Simulation summary

When an O atom (neighbours Ga at 1.87 Å (which has 5 O), In at 2.08 Å (6 O), In at 2.14 Å (5 O); 2.56 Å from the defect) at an O vacancy (charge 0; the missing O was bonded to 3 In and 1 Zn; nearest metals In at 1.7 Å, In at 2.1 Å, Zn at 2.3 Å, In at 2.4 Å and Zn at 3.3 Å) in amorphous oxide with a metal composition of In:Ga:Zn = 4:1:1 (broadened by 1 eV, energy scale aligned to the experimental peak of ZnO) is calculated with r²SCAN with half a core hole (remark: not checked against measurements; a learned potential made the glass; it may ionize in a larger cell), the X-ray absorption cross-section σ at O K-edge peak 1 of 2 is 1.10 Mb and the peak absorption cross section at the oxygen K edge (2nd peak out of 2) is 0.46 Mb. We ran r²SCAN with a full core hole on an O atom (neighbours Zn at 1.91 Å (which has 4 O), In at 2.03 Å (4 O), In at 2.12 Å (5 O)) in amorphous oxide with a metal composition of In:Ga:Zn = 3:1:2 (melt-quench model no. 3, without defects, 1 eV smearing, energy calibration from the experimental ZnO peak position) (remark: not checked against measurements; a learned potential made the glass) and found that its X-ray absorption cross-section σ at O K-edge peak 1 of 2 is 0.95 Mb and its peak absorption cross section at the oxygen K edge (2nd peak out of 2) is 0.81 Mb. When an O atom (of a hydroxyl; neighbours Zn at 2.12 Å (which has 4 O), In at 2.25 Å (5 O), In at 2.40 Å (6 O); H at 0.970 Å; 0.97 Å from the defect) at interstitial H (charge +1; as a hydroxyl; nearest metals In at 2.8 Å, Zn at 2.9 Å, In at 3.0 Å, Zn at 3.0 Å and In at 3.1 Å) in underdense amorphous InGaZnO4 of density 5.24 g/cm³ (broadened by 1 eV, energy scale aligned to the experimental peak of ZnO) is calculated with LAK with a full core hole on r²SCAN geometries (remark: not checked against measurements; a learned potential made the glass; includes a lasting rearrangement of the glass), the X-ray absorption cross-section σ at O K-edge peak 1 of 3 is 1.08 Mb, the peak absorption cross section at the oxygen K edge (2nd peak out of 3) is 1.10 Mb and the photoabsorption cross-section σ at the 3rd of 3 O K-edge peaks is 0.50 Mb. We ran r²SCAN with half a core hole on an O atom (neighbours Ga at 1.91 Å (which has 5 O), In at 2.09 Å (5 O), In at 2.35 Å (6 O), In at 2.40 Å (6 O); 2.88 Å from the defect) at an O vacancy (charge +2; the missing O was bonded to 2 In and 1 Ga; nearest metals In at 2.1 Å, Ga at 2.4 Å, In at 2.8 Å, In at 3.1 Å and In at 3.5 Å) in amorphous In-Ga oxide (In:Ga = 3:1) (1 eV broadening, energy scale calibrated to ZnO's measured peak) (remark: not checked against measurements; a learned potential made the glass; includes a lasting rearrangement of the glass) and found that its X-ray absorption cross-section σ at O K-edge peak 1 of 4 is 1.07 Mb, its peak absorption cross section at the oxygen K edge (2nd peak out of 4) is 0.83 Mb, its photoabsorption cross-section σ at the 3rd of 4 O K-edge peaks is 0.68 Mb and its peak absorption cross section σ_peak at the oxygen K edge (4th peak out of 4) is 0.43 Mb. We ran LAK with a full core hole on r²SCAN geometries on an O atom (neighbours Ga at 1.84 Å (which has 5 O), Ga at 1.93 Å (6 O), Ga at 2.12 Å (5 O), Ga at 2.15 Å (5 O)) in non-crystalline Ga2O3 (melt-quench model no. 1, without defects, 1 eV smearing, energy calibration from the experimental ZnO peak position) (remark: not checked against measurements; a learned potential made the glass) and found that its X-ray absorption cross-section σ at O K-edge peak 1 of 4 is 1.19 Mb, its peak absorption cross section at the oxygen K edge (2nd peak out of 4) is 0.84 Mb, its photoabsorption cross-section σ at the 3rd of 4 O K-edge peaks is 0.80 Mb and its peak absorption cross section σ_peak at the oxygen K edge (4th peak out of 4) is 0.57 Mb. When an O atom (neighbours Zn at 1.97 Å (which has 4 O), In at 2.11 Å (5 O), In at 2.16 Å (6 O), In at 2.52 Å (6 O)) in amorphous In-Ga-Zn oxide (In:Ga:Zn = 5:1:3) (defect-free, quenched sample 1, 1 eV broadening, energy scale calibrated to ZnO's measured peak) is calculated with r²SCAN with half a core hole (remark: not checked against measurements; a learned potential made the glass), the X-ray absorption cross-section σ at O K-edge peak 1 of 4 is 0.85 Mb, the peak absorption cross section at the oxygen K edge (2nd peak out of 4) is 1.13 Mb, the photoabsorption cross-section σ at the 3rd of 4 O K-edge peaks is 0.69 Mb and the peak absorption cross section σ_peak at the oxygen K edge (4th peak out of 4) is 0.48 Mb. When an O atom (of a hydroxyl; neighbours Zn at 1.94 Å (which has 4 O), Zn at 1.98 Å (4 O), Zn at 2.16 Å (4 O); H at 0.998 Å; 1.0 Å from the defect) at interstitial H (charge +1; as a hydroxyl; nearest metals Zn at 2.2 Å, Zn at 2.4 Å, Ga at 2.4 Å, Zn at 2.5 Å and Zn at 2.5 Å) in amorphous In-Ga-Zn oxide (In:Ga:Zn = 1:3:2) (1 eV broadening, energy scale calibrated to ZnO's measured peak) is calculated with LAK with a full core hole on r²SCAN geometries (remark: not checked against measurements; a learned potential made the glass), the X-ray absorption cross-section σ at O K-edge peak 1 of 3 is 1.08 Mb, the peak absorption cross section at the oxygen K edge (2nd peak out of 3) is 0.87 Mb and the photoabsorption cross-section σ at the 3rd of 3 O K-edge peaks is 1.10 Mb. When an O atom (neighbours Zn at 1.93 Å (which has 4 O), Zn at 1.98 Å (4 O), Zn at 2.05 Å (4 O), In at 2.22 Å (6 O); 2.14 Å from the defect) at an O vacancy (charge +2; the missing O was bonded to 3 In and 1 Zn; nearest metals Zn at 1.7 Å, In at 2.6 Å, In at 2.7 Å, In at 2.8 Å and Zn at 3.2 Å) in amorphous indium zinc oxide with an atomic In:Zn ratio of 1:3 (broadened by 1 eV, energy scale aligned to the experimental peak of ZnO) is calculated with r²SCAN with half a core hole (remark: not checked against measurements; a learned potential made the glass; includes a lasting rearrangement of the glass), the X-ray absorption cross-section σ at O K-edge peak 1 of 3 is 1.03 Mb, the peak absorption cross section at the oxygen K edge (2nd peak out of 3) is 0.95 Mb and the photoabsorption cross-section σ at the 3rd of 3 O K-edge peaks is 0.66 Mb. We ran LAK with a full core hole on r²SCAN geometries on an O atom (neighbours In at 2.07 Å (which has 5 O), In at 2.07 Å (6 O), In at 2.08 Å (6 O)) in amorphous indium gallium oxide with an atomic In:Ga ratio of 1:1 (melt-quench model no. 2, without defects, 1 eV smearing, energy calibration from the experimental ZnO peak position) (remark: not checked against measurements; a learned potential made the glass) and found that its X-ray absorption cross-section σ at O K-edge peak 1 of 3 is 1.03 Mb, its peak absorption cross section at the oxygen K edge (2nd peak out of 3) is 0.92 Mb and its photoabsorption cross-section σ at the 3rd of 3 O K-edge peaks is 0.31 Mb. When an O atom (neighbours Zn at 1.99 Å (which has 4 O), In at 2.05 Å (4 O), In at 2.12 Å (5 O), Zn at 2.12 Å (4 O); 3.0 Å from the defect) at an O vacancy (charge 0; the missing O was bonded to 1 In, 1 Ga and 1 Zn; nearest metals Ga at 1.6 Å, Zn at 1.6 Å, In at 2.0 Å, In at 3.5 Å and Ga at 3.6 Å) in amorphous oxide with a metal composition of In:Ga:Zn = 2:1:2 (broadened by 1 eV, energy scale aligned to the experimental peak of ZnO) is calculated with LAK with a full core hole on r²SCAN geometries (remark: not checked against measurements; a learned potential made the glass), the X-ray absorption cross-section σ at O K-edge peak 1 of 2 is 0.79 Mb and the peak absorption cross section at the oxygen K edge (2nd peak out of 2) is 0.70 Mb. We ran r²SCAN with half a core hole on an O atom (neighbours Ga at 1.87 Å (which has 4 O), In at 2.09 Å (5 O), In at 2.10 Å (4 O); 2.35 Å from the defect) at an O vacancy (charge 0; the missing O was bonded to 3 In; nearest metals In at 1.7 Å, In at 2.1 Å, In at 2.1 Å, In at 3.1 Å and In at 3.6 Å) in amorphous oxide with a metal composition of In:Ga:Zn = 10:1:1 (broadened by 1 eV, energy scale aligned to the experimental peak of ZnO) (remark: not checked against measurements; a learned potential made the glass) and found that its X-ray absorption cross-section σ at O K-edge peak 1 of 2 is 1.22 Mb and its peak absorption cross section at the oxygen K edge (2nd peak out of 2) is 0.67 Mb. We ran LAK with a full core hole on r²SCAN geometries on an O atom (neighbours Zn at 1.97 Å (which has 5 O), In at 2.10 Å (6 O), Ga at 2.14 Å (5 O), In at 2.23 Å (6 O)) in amorphous oxide with a metal composition of In:Ga:Zn = 4:2:3 (melt-quench model no. 2, without defects, 1 eV smearing, energy calibration from the experimental ZnO peak position) (remark: not checked against measurements; a learned potential made the glass) and found that its X-ray absorption cross-section σ at O K-edge peak 1 of 2 is 0.98 Mb and its peak absorption cross section at the oxygen K edge (2nd peak out of 2) is 0.74 Mb. We ran r²SCAN with half a core hole on an O atom (neighbours Ga at 1.84 Å (which has 4 O), Zn at 2.01 Å (3 O), Zn at 2.10 Å (4 O), In at 2.21 Å (6 O); 3.74 Å from the defect) at an O vacancy (charge +2; the missing O was bonded to 3 In and 1 Zn; nearest metals In at 2.1 Å, In at 2.2 Å, Zn at 2.4 Å, In at 2.8 Å and Zn at 3.5 Å) in amorphous In-Ga-Zn oxide (In:Ga:Zn = 1:1:2) (1 eV broadening, energy scale calibrated to ZnO's measured peak) (remark: not checked against measurements; a learned potential made the glass; includes a lasting rearrangement of the glass) and found that its X-ray absorption cross-section σ at O K-edge peak 1 of 3 is 1.05 Mb, its peak absorption cross section at the oxygen K edge (2nd peak out of 3) is 1.16 Mb and its photoabsorption cross-section σ at the 3rd of 3 O K-edge peaks is 0.50 Mb. When an O atom (of a hydroxyl; neighbours Zn at 2.01 Å (which has 4 O), Zn at 2.12 Å (4 O), In at 2.14 Å (5 O); H at 1.011 Å; 1.01 Å from the defect) at interstitial H (charge +1; as a hydroxyl; nearest metals Zn at 2.3 Å, Zn at 2.4 Å, Zn at 2.4 Å, In at 2.5 Å and Zn at 2.6 Å) in amorphous oxide with a metal composition of In:Ga:Zn = 1:1:4 (broadened by 1 eV, energy scale aligned to the experimental peak of ZnO) is calculated with LAK with a full core hole on r²SCAN geometries (remark: not checked against measurements; a learned potential made the glass; includes a lasting rearrangement of the glass), the X-ray absorption cross-section σ at O K-edge peak 1 of 2 is 1.59 Mb and the peak absorption cross section at the oxygen K edge (2nd peak out of 2) is 0.44 Mb. We ran r²SCAN with a full core hole on an O atom (neighbours Ga at 1.82 Å (which has 4 O), Zn at 1.93 Å (4 O), In at 2.18 Å (6 O), Zn at 2.37 Å (5 O)) in amorphous oxide with a metal composition of In:Ga:Zn = 1:2:1 (melt-quench model no. 3, without defects, 1 eV smearing, energy calibration from the experimental ZnO peak position) (remark: not checked against measurements; a learned potential made the glass) and found that its X-ray absorption cross-section σ at O K-edge peak 1 of 4 is 0.83 Mb, its peak absorption cross section at the oxygen K edge (2nd peak out of 4) is 0.85 Mb, its photoabsorption cross-section σ at the 3rd of 4 O K-edge peaks is 1.01 Mb and its peak absorption cross section σ_peak at the oxygen K edge (4th peak out of 4) is 0.36 Mb.